Computed values

BiSbSeTe2 [No. 160]
functional: PBE+D3
remark: doubtful: it includes the strain energy of another functional's geometry
energy of formation: -0.34 eV per atom

W2MoSi6 [No. 69]
functional: WC
remark: doubtful: it includes the strain energy of another functional's geometry
energy of formation: -0.46 eV per atom

Mn3Ge [No. 221]
functional: WC
remark: doubtful: it includes the strain energy of another functional's geometry
energy of formation: -0.04 eV per atom

ellisite (Tl3AsS3) [No. 160]
functional: DFT (PBE)
remark: doubtful: it includes the strain energy of another functional's geometry
energy of formation: -0.31 eV per atom

InB2N3 [No. 8]
functional: PET-MAD-S 1.6 (machine-learned potential)
energy of formation: -0.50 eV per atom

1T-TaSe2 [No. 164], 2D sheet, 1 monolayer
functional: MACE-MPA-0 (machine-learned potential)
remark: doubtful: it includes the strain energy of another functional's geometry
energy of formation: -0.78 eV per atom

CoSnCl6 [No. 146], 2D sheet, 1 monolayer
functional: rev-vdW-DF2
energy of formation: -0.88 eV per atom

HfFeGe [No. 189]
functional: SevenNet-0 (machine-learned potential)
energy of formation: -0.60 eV per atom

ordered Mg0.5Cd0.5Cl2 [No. 12]
functional: PBEsol+D3
energy of formation: -1.65 eV per atom

alpha-PbO2-type GeO2 [Pbcn]
functional: DFT (PBEsol)
remark: doubtful: it includes the strain energy of another functional's geometry
energy of formation: -1.72 eV per atom
experimental value: GeO2 (amorphous): formation enthalpy -540 kJ/mol

ThAl3 [P63/mmc]
functional: DFT (PBEsol)
energy of formation: -0.39 eV per atom
experimental value: formation enthalpy -26.7 kcal/mol (298 K)

Zr6CO [No. 149]
functional: r2SCAN meta-GGA
energy of formation: -1.04 eV per atom

WMo3Se4Te4 [No. 187]
functional: DFT (PBE)
remark: doubtful: it includes the strain energy of another functional's geometry
energy of formation: -0.40 eV per atom

MgSiO3 [No. 12]
functional: MACE-MPA-0 (machine-learned potential)
energy of formation: -2.73 eV per atom
experimental value: MgSiO3 (enstatite, Pbca): formation enthalpy -1545.1 kJ/mol (298 K)

GaAlO3 [Cm]
functional: DFT (PBEsol)
energy of formation: -2.49 eV per atom

ZrTe2 [P-3m1], sheet, 1 layer
functional: DFT-LDA
remark: doubtful: it includes the strain energy of another functional's geometry
energy of formation: -0.80 eV per atom

Ga5AlN6 [No. 157]
functional: PW91
remark: doubtful: it includes the strain energy of another functional's geometry
energy of formation: -0.79 eV per atom

Lu3Pt3In2Sn [No. 38]
functional: DFT (PBE)
energy of formation: -0.98 eV per atom

TaZrTeS3 [No. 6]
functional: PBE+D3(BJ)
energy of formation: -1.18 eV per atom

Zr2N2ClBr [No. 160]
functional: SCAN
remark: doubtful: it includes the strain energy of another functional's geometry
energy of formation: -2.08 eV per atom

ordered Mg0.5Zn0.5F2 [No. 65]
functional: PET-MAD-S 1.6+D3(BJ) (machine-learned potential)
energy of formation: -3.25 eV per atom

Ge2BiSb3Te8 [Pm]
functional: SCAN
remark: doubtful: it includes the strain energy of another functional's geometry
energy of formation: 0.04 eV per atom

t-ZrO2
functional: DFT (PBEsol)
remark: doubtful: it includes the strain energy of another functional's geometry
energy of formation: -3.52 eV per atom
experimental value: ZrO2 (baddeleyite, P21/c): formation enthalpy -1097.5 kJ/mol, or -3.7915 eV/atom (298.15 K)

MoSeTe [No. 186]
functional: r2SCAN meta-GGA
remark: doubtful: it includes the strain energy of another functional's geometry
energy of formation: -0.48 eV per atom

ordered InTe0.5S0.5, 2D sheet
functional: DFT (PBE)
remark: doubtful: it includes the strain energy of another functional's geometry
energy of formation: -0.40 eV per atom

K3RbSeS4 [No. 160]
functional: DFT (PBEsol)
remark: doubtful: it includes the strain energy of another functional's geometry
energy of formation: -0.70 eV per atom

FeCoNi [No. 107]
functional: DFT (PBEsol)
energy of formation: 0.01 eV per atom

SmScIr4 [No. 216]
functional: MACE-MPA-0 (machine-learned potential)
energy of formation: -0.73 eV per atom

Sr2PbO4-type Cd2SnO4
functional: SevenNet-l3i5 (machine-learned potential)
energy of formation: -1.32 eV per atom

RuIr [No. 123]
functional: DFT (PBEsol)
energy of formation: -0.03 eV per atom

YZrCl2 [R3m]
functional: PET-OMat-S (machine-learned potential)
remark: doubtful: it includes the strain energy of another functional's geometry
energy of formation: -1.47 eV per atom

BiSbSTe2 [No. 160]
functional: r2SCAN+D3(BJ)
remark: doubtful: it includes the strain energy of another functional's geometry
energy of formation: -0.24 eV per atom